Calculated properties

crystal; system; functional; remark; result
all-amorphous Al₂O₃-on-InGa₃Zn₂O₈ stack; "Zn atom (bonded to 4 O at 1.89 to 2.10 Å; 1.3 Å from the defect's centre; 2.1 Å into the amorphous InGa3Zn2O8 from the interface) at a Ga vacancy with added H (charge -2; 1.6 Å into the amorphous InGa3Zn2O8 from the interface) in a stack"; PBEsol ΔSCF on HSE06 geometries; "atoms' shifts narrowly missed their lab check; one small model of the interface; includes a wider rearrangement of the stack; atoms move off their sites"; "Zn 2p binding energy shift relative to the average inside the defect-free amorphous InGa₃Zn₂O₈ -0.72 eV; initial-state contribution to the Zn 2p core-level shift relative to the mean line position inside defect-free amorphous InGa₃Zn₂O₈ -0.89 eV; core-hole relaxation contribution to the Zn 2p chemical shift vs. the defect-free a-InGa₃Zn₂O₈ interior average 0.17 eV"
a single Mn adatom on Ir(111) under 3% of biaxial tension; -; transition-state theory on RPBE with r²SCAN+rVV10's prefactor; not checked against measurements; "hopping rate per path in the easiest direction at 25 °C 4.7e+08 s⁻¹; hopping rate per path in the easiest direction at 100 °C 2.7e+09 s⁻¹; hopping rate per path in the easiest direction at 250 °C 1.9e+10 s⁻¹; hopping rate per path in the easiest direction at 400 °C 5.8e+10 s⁻¹"